DFT results

V4AuInC2 [P-6m2] by DFT (r2SCAN) → 3d orbital population per V atom (occupied states) 3.9, band center ε_3d − E_F of occupied V states -2.52 eV, 5d orbital population per Au atom (occupied states) 9.6, band center ε_5d − E_F of occupied Au states -4.98 eV, 5s orbital population per In atom (occupied states) 1.1, band center ε_5s − E_F of occupied In states -6.23 eV
Sr2CoWO6 [P21/c] by r2SCAN+U → 3d orbital population per Co atom (occupied states) 7.2, barycentre of the filled part of the Co 3d band referenced to the valence band edge E_v -2.52 eV, 5d orbital population per W atom (occupied states) 3.0, barycentre of the filled part of the W 5d band referenced to the valence band edge E_v -4.90 eV, 2p orbital population per O atom (occupied states) 5.1, barycentre of the filled part of the O 2p band referenced to the valence band edge E_v -2.92 eV
CsK2NpO5 [Immm] by DFT (r2SCAN) → 5f orbital population per Np atom (occupied states) 3.5, barycentre of the filled part of the Np 5f band referenced to the valence band edge E_v -1.98 eV, 2p orbital population per O atom (occupied states) 4.7, barycentre of the filled part of the O 2p band referenced to the valence band edge E_v -1.94 eV
Ba2LaPt4Sn3 [P-4m2] by DFT (r2SCAN) → 5p orbital population per Ba atom (occupied states) 5.9, band center ε_5p − E_F of occupied Ba states -13.70 eV, 5d orbital population per La atom (occupied states) 2.3, band center ε_5d − E_F of occupied La states -2.97 eV, 4f orbital population per La atom (occupied states) 0.2, band center ε_4f − E_F of occupied La states -2.43 eV
C9H10AsNO4 [P-1] by r2SCAN+rVV10 → 4p orbital population per As atom (occupied states) 1.5, barycentre of the filled part of the As 4p band referenced to the valence band edge E_v -5.62 eV, 2p orbital population per O atom (occupied states) 4.9, barycentre of the filled part of the O 2p band referenced to the valence band edge E_v -3.44 eV, 2p orbital population per N atom (occupied states) 3.7, barycentre of the filled part of the N 2p band referenced to the valence band edge E_v -5.86 eV
Y2Pd12As7 [P-3] by DFT (r2SCAN) → 4p orbital population per As atom (occupied states) 3.6, band center ε_4p − E_F of occupied As states -4.54 eV
KSi2N3 [Cmc2_1] by DFT (r2SCAN) → 3p orbital population per K atom (occupied states) 5.9, barycentre of the filled part of the K 3p band referenced to the valence band edge E_v -12.79 eV, 3p orbital population per Si atom (occupied states) 1.2, barycentre of the filled part of the Si 3p band referenced to the valence band edge E_v -5.30 eV, 2p orbital population per N atom (occupied states) 4.6, barycentre of the filled part of the N 2p band referenced to the valence band edge E_v -3.66 eV
ordered TiNi2Ga0.5Al0.5 [P4/mmm] by DFT (r2SCAN) → 3d orbital population per Ti atom (occupied states) 2.9, band center ε_3d − E_F of occupied Ti states -2.61 eV, 3d orbital population per Ni atom (occupied states) 8.9, band center ε_3d − E_F of occupied Ni states -2.39 eV, 4s orbital population per Ga atom (occupied states) 1.2, band center ε_4s − E_F of occupied Ga states -7.75 eV
Sc2Pd3Zn2 [C2/m] by DFT (r2SCAN) → 3d orbital population per Sc atom (occupied states) 1.8, band center ε_3d − E_F of occupied Sc states -2.44 eV, 4d orbital population per Pd atom (occupied states) 9.4, band center ε_4d − E_F of occupied Pd states -3.54 eV, 3d orbital population per Zn atom (occupied states) 10, band center ε_3d − E_F of occupied Zn states -7.42 eV
C6H8ClN3O5 [P-1] by r2SCAN+rVV10 → 2p orbital population per C atom (occupied states) 2.8, barycentre of the filled part of the C 2p band referenced to the valence band edge E_v -4.34 eV, 1s orbital population per H atom (occupied states) 0.6, barycentre of the filled part of the H 1s band referenced to the valence band edge E_v -6.21 eV, 2p orbital population per O atom (occupied states) 4.8, barycentre of the filled part of the O 2p band referenced to the valence band edge E_v -3.19 eV
C10H4F2I2N2 [C2/c] by r2SCAN+rVV10 → 2p orbital population per C atom (occupied states) 2.6, barycentre of the filled part of the C 2p band referenced to the valence band edge E_v -5.04 eV, 1s orbital population per H atom (occupied states) 0.7, barycentre of the filled part of the H 1s band referenced to the valence band edge E_v -5.86 eV, 2p orbital population per N atom (occupied states) 3.6, barycentre of the filled part of the N 2p band referenced to the valence band edge E_v -3.80 eV
Pd8PtSb2 [C2/m] by DFT (r2SCAN) → 4d orbital population per Pd atom (occupied states) 9.3, band center ε_4d − E_F of occupied Pd states -2.83 eV, 5d orbital population per Pt atom (occupied states) 9.1, band center ε_5d − E_F of occupied Pt states -2.56 eV, 5s orbital population per Sb atom (occupied states) 1.6, band center ε_5s − E_F of occupied Sb states -10.26 eV
C22H14O3 [Cc] by r2SCAN+rVV10 → 2p orbital population per C atom (occupied states) 2.7, barycentre of the filled part of the C 2p band referenced to the valence band edge E_v -5.01 eV, 1s orbital population per H atom (occupied states) 0.7, barycentre of the filled part of the H 1s band referenced to the valence band edge E_v -6.18 eV, 2p orbital population per O atom (occupied states) 4.2, barycentre of the filled part of the O 2p band referenced to the valence band edge E_v -4.44 eV
Y2RuPt3Ga4 [P-4m2] by DFT (r2SCAN) → 4s orbital population per Ga atom (occupied states) 1.1, band center ε_4s − E_F of occupied Ga states -7.14 eV, 4p orbital population per Ga atom (occupied states) 2.2, band center ε_4p − E_F of occupied Ga states -3.47 eV
V5Ga4 [P6_3/mcm] by DFT (r2SCAN) → 3d orbital population per V atom (occupied states) 3.9, band center ε_3d − E_F of occupied V states -1.55 eV, 4s orbital population per Ga atom (occupied states) 1.2, band center ε_4s − E_F of occupied Ga states -6.87 eV, 4p orbital population per Ga atom (occupied states) 2.4, band center ε_4p − E_F of occupied Ga states -3.08 eV
Ta4InC2As [P-6m2] by DFT (r2SCAN) → 5d orbital population per Ta atom (occupied states) 4.0, band center ε_5d − E_F of occupied Ta states -3.81 eV, 5s orbital population per In atom (occupied states) 1.1, band center ε_5s − E_F of occupied In states -6.30 eV, 5p orbital population per In atom (occupied states) 2.2, band center ε_5p − E_F of occupied In states -3.58 eV
La2NiZnC [P4/mmm] by DFT (r2SCAN) → 3d orbital population per Zn atom (occupied states) 9.9, band center ε_3d − E_F of occupied Zn states -7.31 eV, 2p orbital population per C atom (occupied states) 3.3, band center ε_2p − E_F of occupied C states -3.14 eV
FrLiAt2 [P4/nmm] by r2SCAN+rVV10 → 6p orbital population per At atom (occupied states) 5.7, barycentre of the filled part of the At 6p band referenced to the valence band edge E_v -1.30 eV
SbTe [P-3m1] by r2SCAN+rVV10 → 5s orbital population per Sb atom (occupied states) 1.9, band center ε_5s − E_F of occupied Sb states -9.40 eV, 5p orbital population per Sb atom (occupied states) 2.9, band center ε_5p − E_F of occupied Sb states -3.95 eV, 5s orbital population per Te atom (occupied states) 1.9, band center ε_5s − E_F of occupied Te states -11.70 eV
MnV2Br6 [C2/m] by r2SCAN+U+rVV10 → 3d orbital population per Mn atom (occupied states) 5.2, barycentre of the filled part of the Mn 3d band referenced to the valence band edge E_v -4.11 eV, 3d orbital population per V atom (occupied states) 3.7, barycentre of the filled part of the V 3d band referenced to the valence band edge E_v -0.91 eV, 4p orbital population per Br atom (occupied states) 5.5, barycentre of the filled part of the Br 4p band referenced to the valence band edge E_v -3.27 eV
La3Cu3Al8 [Immm] by DFT (r2SCAN) → 5d orbital population per La atom (occupied states) 2.4, band center ε_5d − E_F of occupied La states -2.12 eV, 4f orbital population per La atom (occupied states) 0.1, band center ε_4f − E_F of occupied La states -1.80 eV, 3d orbital population per Cu atom (occupied states) 9.7, band center ε_3d − E_F of occupied Cu states -3.44 eV
Ba7CoV6O21Cl4 [Cmcm] by r2SCAN+U → 5p orbital population per Ba atom (occupied states) 5.9, barycentre of the filled part of the Ba 5p band referenced to the valence band edge E_v -10.62 eV, 3d orbital population per Co atom (occupied states) 7.1, barycentre of the filled part of the Co 3d band referenced to the valence band edge E_v -2.31 eV, 3d orbital population per V atom (occupied states) 2.9, barycentre of the filled part of the V 3d band referenced to the valence band edge E_v -3.43 eV
Ti4NbIr3 [Pmmm] by DFT (r2SCAN) → 3d orbital population per Ti atom (occupied states) 2.8, band center ε_3d − E_F of occupied Ti states -2.58 eV, 4d orbital population per Nb atom (occupied states) 4.6, band center ε_4d − E_F of occupied Nb states -1.76 eV, 5d orbital population per Ir atom (occupied states) 8.0, band center ε_5d − E_F of occupied Ir states -3.83 eV
Mg17CuAl11 [Cm] by DFT (r2SCAN) → 3d orbital population per Cu atom (occupied states) 9.8, band center ε_3d − E_F of occupied Cu states -3.45 eV, 3p orbital population per Al atom (occupied states) 3.1, band center ε_3p − E_F of occupied Al states -3.19 eV